{"compound": "Zr3S2Se4", "space_group": "P3m1", "method": "MACE-MPA-0+D3(BJ) (machine-learned potential)", "GH [GPa]": 22.65, "Young's modulus E in the Hill approximation [GPa]": 55.84, "c11 [GPa]": 119.7, "c12 [GPa]": 20.21, "c13 [GPa]": 7.96, "c33 [GPa]": 42.74}
{"compound": "BST 50/50", "space_group": "P4mm", "method": "WC", "calculated band gap Eg [eV]": 1.81, "experiment": "Ba0.5Sr0.5TiO3 (alloy, Pm-3m): optical gap = 3.96 eV (film)"}
{"compound": "Zr2Te (100)", "space_group": "C2/m", "system": "22.8 Å film", "method": "PET-OMat-S (machine-learned potential)", "specific surface energy [J m⁻²]": 0.67}
{"compound": "Pt2Te3", "space_group": "C2/m", "method": "DFT-HSE06", "average DOS within approximately ±0.4 eV of the Fermi level [states/eV per atom]": 0.243}
{"compound": "Ti2Pt9In", "space_group": "P4/mmm", "system": "neutral missing Pt atom (site 3 of 4), 24-atom cell", "method": "DFT-r2SCAN", "mean outward NN displacement Δr around the defect [Å]": -0.042, "largest atomic shift in the host crystal [Å]": 0.077}
{"compound": "AgSnBi", "space_group": "F-43m", "method": "DFT-HSE06", "average DOS within approximately ±0.4 eV of the Fermi level [states/eV per atom]": 0.306}
{"compound": "Mn2GeI6", "space_group": "P-31m", "method": "LDA+U", "remark": "not the ground state", "magnetic moment [μB per atom]": 1.11}
{"compound": "Ti6Ni2N (110)", "space_group": "C2/m", "system": "11.4 Å film", "method": "DFT-PBEsol", "electron work function [eV]": 3.48}
{"compound": "Ba3Ta2TiO9", "space_group": "P-3m1", "system": "neutral Ta vacancy, 45-atom cell, from the pure elements", "method": "DFT-r2SCAN", "ΔEf [eV]": 1.25}
{"compound": "Y3Sb2Se (11-20)", "space_group": "P-3m1", "system": "8.5 Å film", "method": "r2SCAN+D3(BJ)-ATM", "remark": "doubtful: it includes the strain energy of another functional's geometry", "specific surface energy [J m⁻²]": 1.17}
{"compound": "Mn3B4", "space_group": "C2/m", "method": "HISS", "average DOS within approximately ±0.4 eV of the Fermi level [states/eV per atom]": 0.191, "degree of spin polarisation around EF [%]": -5.20, "largest local magnetic moment (spin contribution) [Bohr magnetons]": 3.438, "experiment": "Mn3B4 (orthorhombic, Immm): ordered moment = 2.92 μB (for Mn, 4.2 K, Mn I site)"}
{"compound": "CaLa2Si2", "space_group": "P4/mbm", "system": "neutral B interstitial, 30-atom cell, from the pure elements", "method": "PET-MAD-S 1.6 (machine-learned potential)", "ΔEf [eV]": 1.08}
{"compound": "V5Mo2", "system": "(100) film, about 9 Å thick ({332} on the underlying cubic axes)", "method": "DFT-HSE06", "calculated band gap Eg [eV]": 0.00}
{"compound": "Ca2Ru4B2Sn3Si", "space_group": "I4mm", "method": "DFT-HSE06", "average DOS within approximately ±0.4 eV of the Fermi level [states/eV per atom]": 0.199, "excess enthalpy over a mechanical mixture of P4/mmm CaRu2BSi2 and P4/mmm CaRu2BSn2 [meV per atom]": 3.670}
{"compound": "Pt3Au", "space_group": "P4/mmm", "system": "In replacing Au, 12.5% In", "method": "DFT-PBEsol", "average DOS within approximately ±0.4 eV of the Fermi level [states/eV per atom]": 1.186}
{"compound": "α-PbO2-type manganese difluoride", "method": "r2SCAN+rVV10", "largest local magnetic moment (spin contribution) [Bohr magnetons]": 4.378, "experiment": "MnF2 (rutile, P42/mnm): ordered moment = 5 μB (for Mn)"}
{"compound": "InGaAl5P7", "space_group": "R3m", "system": "neutral missing Al atom (site 2 of 5), 42-atom cell, from the pure elements", "method": "r2SCAN+D3(BJ)-ATM", "remark": "doubtful: it includes the strain energy of another functional's geometry", "ΔEf [eV]": 3.90}
{"compound": "Co2PtNi8", "space_group": "C2/m", "system": "(001) surface, 10.7 Å film", "method": "HISS", "remark": "doubtful: the cells may be in different spin or electronic states, so their differences needn't come from the stated change", "magnetic moment [μB per atom]": 1.08}
{"compound": "CrTi2ZrN4", "space_group": "P4/mmm", "system": "neutral N vacancy (next to 4 Ti and 2 Zr), 32-atom cell", "method": "DFT-HSE06", "average DOS within approximately ±0.4 eV of the Fermi level [states/eV per atom]": 0.284, "degree of spin polarisation around EF [%]": 10.63, "largest local magnetic moment (spin contribution) [Bohr magnetons]": 2.920}
{"compound": "BaSrIrGa", "space_group": "R3m", "system": "(11-20) surface, 8.7 Å film", "method": "DFT-HSE06", "electron work function [eV]": 2.69}
{"compound": "titanium trisulphide", "space_group": "P2_1/m", "system": "Cu replacing Ti, 1 in 8", "method": "optPBE-vdW", "remark": "doubtful: it includes the strain energy of another functional's geometry", "substitution energy E_sub [eV]": 5.12}
{"compound": "SrAu2Ga2Sn (11-20)", "space_group": "P-3m1", "system": "6.8 Å film", "method": "HSE12s", "average DOS within approximately ±0.2 eV of the Fermi level [states/eV per atom]": 0.333}
{"compound": "Ta2Cr2O11", "space_group": "R-3m", "system": "sheet, 2 layers", "method": "r2SCAN+rVV10", "conduction band minimum below the vacuum level [eV]": 6.48}
{"compound": "alpha-Si3N4", "space_group": "P31c", "system": "Cd substituting for Si (site 2 of 2), 1 in 12", "method": "DFT-PBEsol", "substitution energy E_sub [eV]": 8.19}